First-principles data

r²SCAN gives Sr2Fe3O3Se2 in Pbam, orthorhombic (at 600 K) a median speed of heat-carrying phonons along the highest-κ direction of 2.3 km/s and a median relaxation time τ of the heat carriers in the direction of maximum thermal conductivity of 1.1 ps.
r2SCAN+rVV10 gives Rb2TiP2 in Ibam, orthorhombic (at 300 K) a median group velocity of heat-carrying phonons along the direction of lowest thermal conductivity of 1.4 km/s and a median heat-carrier lifetime in the least thermally conductive direction of 6.8 ps.
r2SCAN+U predicts that Cs2MnF5 in P4/mmm, tetragonal (at 300 K) has a median group velocity of heat-carrying phonons along the direction of lowest thermal conductivity of 1.2 km/s and a median heat-carrier lifetime in the least thermally conductive direction of 5.7 ps.
r²SCAN predicts that tetragonal yttrium oxychloride in P4/nmm, tetragonal (at 300 K) has a median group velocity of heat-carrying phonons along the direction of lowest thermal conductivity of 1.8 km/s and a median heat-carrier lifetime in the least thermally conductive direction of 2.5 ps.
r²SCAN predicts that sternbergite (AgFe2S3) (at 300 K) has a median group velocity of heat-carrying phonons along the direction of lowest thermal conductivity of 1.3 km/s and a median heat-carrier lifetime in the least thermally conductive direction of 37 ps.
r²SCAN predicts that RbLi2Ga2(BO3)3 in P2/c, monoclinic (at 600 K) has a median group velocity of heat-carrying phonons along the direction of lowest thermal conductivity of 1.4 km/s and a median heat-carrier lifetime in the least thermally conductive direction of 3.7 ps.
r²SCAN predicts that YAuO3 in P2_1/m, monoclinic (at 300 K) has a median speed of heat-carrying phonons along the highest-κ direction of 2.2 km/s and a median relaxation time τ of the heat carriers in the direction of maximum thermal conductivity of 13 ps.
r2SCAN+rVV10 predicts that WMo3Te2S6 in P-6m2, hexagonal (at 300 K) has a median speed of heat-carrying phonons along the highest-κ direction of 2.6 km/s and a median relaxation time τ of the heat carriers in the direction of maximum thermal conductivity of 38 ps.